Task: estimate the r²SCAN result for Au1 Nb1 Rh1 Ta1 [#99].
Answer: NN Ta–Rh separation 2.64 angstrom and NN Nb–Au separation 2.77 angstrom

Q: What does r²SCAN give for Mg2PdBi [P4/mmm]?
A: The imaginary part of the interband dielectric function at 0.5 eV is 92, the imaginary part of the interband dielectric function at 0.75 eV is 66, the imaginary part of the interband dielectric function at 1 eV is 36, the imaginary part of the interband dielectric function at 1.25 eV is 33, the imaginary part of the interband dielectric function at 1.5 eV is 24 and the imaginary part of the interband dielectric function at 2 eV is 9.1.

Task: estimate the r²SCAN result for Au1 Nb1 Ru2 [#123].
Answer: Nb 4d PDOS per atom integrated over occupied states 4.1, niobium 4d band centre (filled states only, Fermi level at zero) -3.13 eV, Ru 4d PDOS per atom integrated over occupied states 7.3, ruthenium 4d band centre (filled states only, Fermi level at zero) -2.55 eV, Au 5d PDOS per atom integrated over occupied states 9.4 and gold 5d band centre (filled states only, Fermi level at zero) -5.88 eV

Q: What does r²SCAN+rVV10 give for Bi3 N2 Sr9 [#164]?
A: The bare Drude plasma energy is 2.09 eV, the smallest eigenvalue of the unscreened plasma frequency tensor is 2.02 eV, the ħω of the lowest plasmon is 9.94 eV, the α_s (opaque sample) is 69 %, the luminous transmittance T_lum for a 10 nm thin film is 66 % and the spectral width of the hyperbolic regime is 0.00 eV.

Task: estimate the r²SCAN+rVV10 result for Ba3 Br8 Eu1 [#139].
Answer: depth of the opposite-spin VBM below the overall VBM 3.16 eV and width of the fully spin-polarized energy window above the CBM 0.12 eV

Q: What does r²SCAN give for As6 Ge6 Na1 [#12]?
A: The bulk modulus B_0 is 28 GPa.

Q: What does r²SCAN give for Ca3 Ga4 In2 [#12]?
A: The formation enthalpy is -0.5 eV atom⁻¹.

Q: What does r²SCAN give for Y2PtCu3Ga4 [P-4m2]?
A: The average volume per atom is 17 Å³ per atom.

Task: estimate the r²SCAN result for monoclinic erbium pentaphosphate.
Answer: formation enthalpy -2.5 eV atom⁻¹

Task: estimate the r²SCAN result for Co2 Ir3 Rh5 [#12].
Answer: ω_p 5.07 eV, rms Fermi velocity ⟨v_F²⟩^(1/2) 3.45 ×10⁵ m/s, product of resistivity and mean free path 7.37 ×10⁻¹⁶ Ω m², minimum plasma frequency 3.80 eV, largest principal value of ω_p 6.66 eV and resistivity scaling figure of merit ρλ for the best axis 4.61 ×10⁻¹⁶ Ω m²

Task: estimate the r²SCAN result for Ca2Pt4Al3Si [P-4m2].
Answer: average Ca Bader charge 1.44 e, average Pt Bader charge -2.32 e, average Al Bader charge 1.91 e and average Si Bader charge 0.66 e

Q: What does r²SCAN+U give for Nb3 O24 P6 Ti1 [#1]?
A: The m_e* (DOS) is 6.8 m0, the conduction-band effective DOS at 300 K is 4.5e+20 per cm³, the energy of the next same-spin conduction band above the lowest conduction band is 0.01 eV, the energy separation to the opposite-spin conduction band minimum is 0.03 eV, the density-of-states mass m_d* for holes is 14 m0 and the effective density of states in the valence band at 300 K is 1.3e+21 per cm³.